Simulation summary

Crystal, Space group, Case, Functional, Remark, Result
"monoclinic ZrO2, space group P21/c, doped with yttrium (6.25% of cation sites) and containing 1.56% compensating oxygen vacancies", -, "clamped to the polar phase's (001) plane at +1% biaxial strain, in its own lowest orientation, one quasi-random Zr30Y2O63 cell", PBEsol, not checked against measurements, "⟨ε^S⟩, static relative permittivity 20.8; out-of-plane static permittivity at fixed strain, long axis along the film normal and twofold axis in plane 17.5; mean optical dielectric constant 5.22; smallest eigenvalue of the static εr tensor at zero strain change 17.3; intermediate principal value of the clamped static dielectric tensor 22.3; largest principal static relative permittivity ε^S 23.0"
polar orthorhombic (Pca21) ZrO2 with Ca on 9.38% of the cation sites and compensating vacancies on 4.69% of the O sites, -, "stress-free, one quasi-random Zr29Ca3O61 cell, uniform polarization reversal with oxygen crossing the cation planes, through Pbcm", r2SCAN+rVV10, the polar phase is strongly distorted; includes an atom's hop to another site, mean anion–cation relative displacement 0.818 angstrom; path-averaged effective charge of an anion -1.98 e
substitutional C at the Si site 4.9 Å below the Ni/Si-terminated NiSi(111) surface, -, axes b < a < c, rev-vdW-DF2, -, height of C relative to the top atomic plane of the clean surface -5.09 angstrom; off-site displacement of C 0.26 angstrom; C–Ni nearest-neighbour distance 1.95 angstrom; Bader effective charge of C -0.68 e; maximum displacement of the host atoms 0.47 angstrom
w-AlN with 6.25% Si and 2.08% compensating vacancies on the cation sublattice, -, "(0001) film at -2% biaxial strain, one quasi-random Al44Si3N48 cell", r2SCAN+rVV10, -, "cell volume per cation 19.99 Å³; c/a ratio 1.655; mean u parameter 0.3762; σin-plane, mean (+ tensile, − compressive) -10.3 GPa"
clean Mo(110) surface, -, "etch step Cl2(g) → 2 Cl (each on 3 Mo) (Cl2 breaking its Cl-Cl bond), 1.12 nm² cell", r2SCAN+rVV10, -, "zero-point energy correction to the reaction energy, from separated reactants to product 0.03 eV"
non-crystalline In–Ga–Zn oxide with [In]:[Ga]:[Zn] = 2:1:1, -, "In atom (bonded to 5 O; to 6 O without the defect; 2.20 Å from the defect) at an O vacancy (charge 0; the missing O was bonded to 2 In and 2 Zn; nearest metals Zn at 1.6 Å, In at 1.9 Å, In at 2.2 Å, Zn at 2.4 Å and In at 3.5 Å)", r²SCAN, not checked against measurements; a learned potential made the glass; with the core hole its sign may differ, initial-state indium 1s core-electron binding energy minus its mean value in the film without defects 0.66 eV; initial-state In 1s core-level binding energy shift relative to the same atom in the defect-free structure 0.59 eV
gaseous Mo(CO)(N2), -, name: carbonyl(dinitrogen)molybdenum, ωB97X-D3(BJ), a ground state's spin is unsure, internuclear separation R(Mo–C) 2.016 angstrom; centre-to-ligand Mo–N distance 2.142 angstrom; bond angle ∠(C–Mo–N) 180 deg
decomposition of adsorbed CH3C(C)(CH2)NH2 to adsorbed CH3C(C)CH2 and NH2 over the Mo/N-terminated (001) surface of β-Mo2N, -, -, harmonic transition-state theory on optB88-vdW//rev-vdW-DF2, the same calculation in rev-vdW-DF2 missed its lab check on barriers, log10 of the forward rate constant in s⁻¹ at 200 °C 5.4; log10 of the forward rate constant in s⁻¹ at 300 °C 7.0; log10 of the forward rate constant in s⁻¹ at 400 °C 8.2; base-10 logarithm of the per-site reverse rate constant in s⁻¹ at 300 °C and unit coverages 0.8
dissociative attachment process e + TaO(OH)3 → O + Ta(OH)3⁻ in the gas phase, -, -, B2GP-PLYP-D3(BJ)//ωB97X-D3(BJ), not checked against measurements; spin-contaminated, minimum energy thermochemically required for the reaction at 0 K 8.27 eV
free pair of neutral hydrogen and iron atoms, -, "lowest electronic state found, relative to the separate atoms", scalar-relativistic PBE0, not checked against measurements, pair potential V(r) at r = 0.05 Å 5224.1 eV; pair potential V(r) at r = 0.07 Å 3309.2 eV; pair potential V(r) at r = 0.1 Å 1961.2 eV; pair potential V(r) at r = 0.125 Å 1385.1 eV; pair potential V(r) at r = 0.15 Å 1028.7 eV; pair potential V(r) at r = 0.2 Å 618.5 eV
diamond cubic Si, Fd-3m, "interstitial Ru, charge -1, spin 1/2, about D2d symmetry, nucleus: Si with 4 Si at 2.31 to 2.38 Å and 1 Ru at 2.44 Å, 2.44 Å from the atom with the most spin, mean of 4 alike", PBEsol on HSE06 geometries, -, local spin population from Voronoi analysis 0.062 electrons
amorphous gallium-zinc oxide (1:1 Ga:Zn), -, "Zn atom (neighbours O at 1.88, 1.96 and 2.08 Å; nearest metal Ga at 2.58 Å; 2.09 Å from the defect) at an O vacancy (charge +1; the missing O was bonded to 2 Ga and 1 Zn; nearest metals Ga at 1.5 Å, Ga at 2.0 Å, Zn at 2.1 Å, Ga at 3.3 Å and Ga at 3.4 Å)", HSE06 on r2SCAN geometries, not checked against measurements; a learned potential made the glass; the isotropic part lacks core polarization; this form is never the stable one in HSE06, isotropic part of the ⁶⁷Zn hyperfine interaction 222 MHz; principal ⁶⁷Zn hyperfine coupling constant of smallest magnitude 207 MHz; principal ⁶⁷Zn hyperfine coupling constant of intermediate magnitude 211 MHz; principal ⁶⁷Zn HFCC (largest in magnitude) 248 MHz
"α-Al2O3(0001), hydroxylated, 15.3 bridging OH groups/nm²", -, "reaction O-H* + TaCl5 → O-TaCl4* + HCl (first ligand exchange), 1.37 nm² cell", RPBE//r2SCAN+rVV10, not checked against measurements, "pre-reaction adsorption energy, negative when bound -0.01 eV; reaction energy after desorption of the gaseous product, relative to the separated reactants 0.13 eV; reaction energy at the most stable site found, from separated reactants to separated products -0.07 eV; reaction energy from separated reactants to adsorbed products, before desorption 0.19 eV; E_des of the gaseous product -0.06 eV"
carbon-depositing step CH3C* → CH3* + C* on the (111) face of platinum, -, -, optB88-vdW//rev-vdW-DF2, the same calculation in rev-vdW-DF2 missed its lab check, "ETS − EIS, with the adsorbed reactant as initial state 1.88 eV"
NH2N* dissociation to NHN* + H* at the (111) surface of iridium, -, -, RPBE//rev-vdW-DF2, not checked against measurements, energy of reaction with all species adsorbed separately -0.01 eV
reduced-density amorphous InGaZnO4 (ρ = 5.53 g cm⁻³), -, "Ga atom (bonded to 4 O; to 5 O without the defect; 2.22 Å from the defect) at an O vacancy (charge 0; the missing O was bonded to 3 In and 1 Ga; nearest metals In at 2.2 Å, Ga at 2.2 Å, In at 2.4 Å, In at 2.8 Å and In at 3.0 Å)", r²SCAN, not checked against measurements; a learned potential made the glass; with the core hole its sign may differ, initial-state gallium 1s core-electron binding energy minus its mean value in the film without defects 0.08 eV; initial-state Ga 1s core-level binding energy shift relative to the same atom in the defect-free structure 0.44 eV
the gas-phase reaction GeH3(OiPr) → GeH3(OH) + propene, -, -, CCSD(T)//PBE0-D3(BJ), not checked against measurements, single-step enthalpy barrier at 298 K 259.4 kJ/mol
an isolated pair of neutral Cs and Pb atoms, -, "lowest electronic state found, relative to the separate atoms", scalar-relativistic r2SCAN, "not checked against measurements; lacks spin-orbit coupling, which matters here", pair potential V(r) at r = 1.2 Å 171.6 eV; pair potential V(r) at r = 1.3 Å 117.1 eV; pair potential V(r) at r = 1.4 Å 81.34 eV; pair potential V(r) at r = 1.5 Å 57.13 eV; pair potential V(r) at r = 1.6 Å 40.39 eV; pair potential V(r) at r = 1.8 Å 20.30 eV
polar orthorhombic (Pca21) HfO2 with In on 6.25% of the cation sites and Nb on 6.25% of the cation sites, -, "stress-free, one quasi-random Hf28In2Nb2O64 cell, lowest unconstrained path found for polarization reversal in 32 formula units", r2SCAN+rVV10, -, volume per cation at the transition state 32.86 Å³; calculated bandgap energy (at the transition state) 3.47 eV
the (001) surface of polar orthorhombic (Pca21) ZrO2, -, "polar axis c, with water at a chemical potential of -1.5 eV from a free molecule's energy at 0 K, lowest termination found, mean of both sides, with H⁺ taken off on the polarization's positive face and H⁺ added on its negative one", r2SCAN+rVV10, not checked against measurements, water coverage 7.5 H2O per nm²
"native oxide of tungsten, modeled as amorphous WO3 with 4.1 OH per nm²", -, "reaction C3H9OSi* + H2 → C3H10OSi + H* at a full inhibitor layer of (dimethylamino)trimethylsilane (bound by SiMe3(NMe2) + H* → SiC3H9* + C2H7N; 2.7 per nm²), 1.46 nm² cell", HSE06-D3(BJ)//r2SCAN+rVV10, r2SCAN+rVV10 missed its lab check on layers' densities and losses; one patch of a glass that a learned potential made, reaction barrier from the adsorbed state 2.35 eV; ETS − E(separated reactants) 2.26 eV; energy of the adsorbed products relative to the separated reactants 1.49 eV; overall energy change of reaction from isolated reactants to isolated products 1.82 eV; product desorption energy 0.33 eV
Ge–Cl cleavage of Ge(OH)3-Cl by F⁻ (in water), -, "3 further explicit waters, etchant at 1 mol/L, associative path", ωB97M-V/SMD//B3LYP-D4, this method missed its lab check, "gas-phase ΔEel part of the activation Gibbs energy at 25 °C -142.6 kJ/mol; ΔΔG‡_solv (continuum model, 25 °C) 88.7 kJ/mol; zero-point vibrational energy (ZPVE) contribution to the Gibbs energy of activation at 25 °C 14.9 kJ/mol; thermal enthalpy correction to ΔG‡ (excluding ZPE) at 25 °C -5.7 kJ/mol; -TΔS term in the Gibbs free energy barrier at 25 °C 66.3 kJ/mol"
titanium boride TiB2, No. 191, Cu(Ti), r²SCAN, not checked against measurements; may not be converged with the cell's size, heat of solution of copper (references: bulk Cu and bulk Ti) 5.15 eV
bare Cu(111), -, "reaction Hf(NO3)4 → HfN4O12* (with its ring open), 0.88 nm² cell", RPBE//r2SCAN+rVV10, not checked against measurements, "ΔEr for forming the adsorbed products from the non-interacting reactants, with the surface annealed -0.61 eV"
"monoclinic (P21/c) HfO2 with Y on 12.5% of the cation sites, Ge on 6.25% of the cation sites and compensating vacancies on 3.12% of the O sites", -, "stress-free, one quasi-random Hf26Y4Ge2O62 cell", HSE06 on r2SCAN+rVV10 geometries, not checked against measurements, "offset of the highest occupied level from that of the polar Pca2_1 phase, aligned at the anions 0.12 eV; CBO with respect to the polar Pca21 phase, aligned at the anions 0.05 eV"
P_Ir defect 0.8 Å beneath the Si-terminated (011) surface of IrSi, -, "axes b < a < c, P relaxes off the site", BEEF-vdW on rescaled rev-vdW-DF2 geometries, "the same calculation in rev-vdW-DF2 missed its lab check on pure metals; metastable, as the impurity lies lower away from the site", "ΔE_sub (P from PH3(g) − 3/2 H2(g), Ir to Ir(s)) 1.09 eV"
"D513 Ni2Al3(11-20) with a flat, clean surface", -, primitive surface cell, r²SCAN, -, Δd12 -1.4 %
substitutional N at the Al site 2.2 Å below the Al/Rh-terminated RhAl(110) surface, -, N relaxes off the site, rev-vdW-DF2, -, height of N relative to the top atomic plane of the clean surface -0.91 angstrom; off-site displacement of N 1.75 angstrom; N–Al nearest-neighbour distance 1.88 angstrom; N–Rh nearest-neighbour distance 1.98 angstrom; Bader effective charge of N -1.22 e; maximum displacement of the host atoms 0.60 angstrom
rutile-phase TiO2 containing 1 Al in place of Ti and 1 F in place of O per 8 formula units, -, "lowest arrangement found, (110) film at +2% biaxial strain, space group P1, the ideal rutile cell's axes a ≤ b", PBEsol, the same calculation in PBEsol on the r2SCAN+rVV10 structure missed its lab check, electronic contribution to the permittivity along a 6.13; bb component of the electronic dielectric tensor 6.14; clamped-ion dielectric constant in the c direction 7.05
non-crystalline In–Ga–Zn oxide with [In]:[Ga]:[Zn] = 4:2:3, -, "In atom (bonded to 5 O at 2.07 to 2.19 Å), defect-free, quenched sample 5", HSE06 on r2SCAN geometries, "such values missed their lab check, which had only other elements; a learned potential made the glass", ¹¹⁵In NQCC (C_Q) 108 MHz
β-Si3N4(0001) with 6.0 OH/nm² and 6.0 NH/nm², -, "reaction O-H* + HfI4 → O-HfI3* + HI, 1.50 nm² cell, gas at 10 Pa", transition-state theory on rev-vdW-DF2//r2SCAN+rVV10, this method missed its lab check on sticking probabilities; a lower path may exist; includes a surface proton's move; the slab has a lower form, "log10 of the net turnover frequency in s⁻¹ at 150 °C, neglecting competing reactions -3.3; log10 of the net turnover frequency in s⁻¹ at 250 °C, neglecting competing reactions -2.8; log10 of the net turnover frequency in s⁻¹ at 350 °C, neglecting competing reactions -2.6; log10 of the net turnover frequency in s⁻¹ at 450 °C, neglecting competing reactions -2.3"
the gas-phase reaction [AlH2(NEt2)]2 → 2 AlH2(NEt2), -, -, ωB97M-V//PBE0-D3(BJ), not checked against measurements, "enthalpy of dissociation at 298 K 238.0 kJ/mol; ΔrG (298 K, 1 bar) 173 kJ/mol; ΔrG (500 K, 1 bar) 129 kJ/mol; ΔrG (700 K, 1 bar) 86 kJ/mol"